1. ScCuO2, (11-20)-oriented film, thickness ~10 Å, Y replacing the outermost Sc atoms: optPBE-vdW electron affinity 2.01 eV
2. RaThN2 [P63/mmc], neutral Ar interstitial, 32-atom cell: r2SCAN meta-GGA largest shift of a host atom 0.374 Å
3. Rb2SrSnTe4 [I-42m], (001) facet, 19.9 Å thin film: HSE06 hybrid DFT ionization energy 5.67 eV
4. Zr4PdAu [P4/mmm]: r2SCAN meta-GGA volume 20.6 Å³/atom
5. Nb4Mn4Ni4Al3Ga [P-43m]: HSE06 hybrid DFT (remark: doubtful: it includes the strain energy of another functional's geometry) formation energy 0.08 eV/atom
6. HfTe [P-6m2], (11-20) facet, 5.5 Å thin film: HSEsol (remark: doubtful: it includes the strain energy of another functional's geometry) surface energy 1.13 J/m2
7. La2Zn3GaGe4 [P-4m2], point defect Zn_La[0], 30-atom supercell, elemental reference states: HSE06 hybrid DFT (remark: doubtful: it includes the strain energy of another functional's geometry) formation energy 3.29 eV
8. HfAuCu4 [F-43m], point defect V_Au[0], 24-atom supercell, elemental reference states: DFT (PBEsol) formation energy 2.93 eV
9. ScNiAlN [P4/nmm], (100) facet, 6.6 Å thin film: HSE06 hybrid DFT work function 3.65 eV
10. ScRhCuAl [F-43m], point defect Pd_Rh, sublattice concentration 1/8: r2SCAN meta-GGA lattice constant a 6.204 Å, mean distance from the doped site to its 8 nearest neighbours 2.709 Å, change in volume per atom 0.440 %
11. W5Ta2Mo2 [Immm]: EAM (force field) transverse speed of sound in a polycrystal 2.717 km/s, elastic Debye temperature 356.7 K
12. TlMnSbI6 [P312], (11-20) facet, 11.3 Å thin film: HSE06 hybrid DFT largest spin moment on one atom 4.661 μB
13. Zr2RuZn [P4/mmm]: DFT (PBEsol) lowest optical phonon at the zone centre (negative if imaginary) 112.5 cm⁻¹
14. Mg3RhPt2In3 [P-62m]: DFT (PBEsol) (remark: without LO-TO splitting) highest zone-center phonon frequency 254 cm-1
15. V3C [Pnma], (010) facet, 9.8 Å thin film: DFT (PBEsol) work function 4.02 eV
16. MgAl2Se4 [I-4], point defect V_Al[0] (site 1 of 2), 35-atom supercell, elemental reference states: r2SCAN meta-GGA formation energy 5.68 eV
17. gamma-Y2Si2O7 [P21/c], Sb substituting for Si, 1 in 8: TM net spin moment of the cell 1 μB, largest spin moment on one atom 0.211 μB
18. MgNb2Rh3 [P4/mmm]: r2SCAN meta-GGA volume 15.4 Å³/atom
19. SrCaCu4O4 [I-4m2]: MACE-MPA-0 (machine-learned potential) highest zone-centre vibration of the computed cell 582.0 cm⁻¹, energy of mixing from SrCu2O2 and CaCu2O2 in the I41/amd structure 6.705 meV/atom
20. Ba5Ga [P4/mmm], point defect Eu_Ba (site 2 of 3), sublattice concentration 1/20: DFT (PBEsol) lattice constant a 4.108 Å, lattice constant c 16.96 Å, mean distance from the doped site to its 5 nearest neighbours 3.281 Å, change in volume per atom -2.069 %
21. YScIrZn, (110)-oriented film, thickness ~10 Å, Zr replacing the outermost Sc atoms: DFT (PBEsol) density of states within about 0.2 eV of the Fermi level 0.730 states/eV per atom
22. Pb7S3Se4 [Cm]: HISS calculated widest gap near the Fermi level 0.937 eV, calculated gap between filled and empty levels 0.937 eV
23. Cd2Hg4Se3Te3 [Cm], Ga substituting for Hg (next to 2 Se and 2 Te), 1 in 12: SevenNet-0 (machine-learned potential) substitution energy -0.65 eV
24. ordered Rb0.8K0.2H [R-3m], (11-20) facet, 6.2 Å thin film: DFT-LDA electron affinity 1.20 eV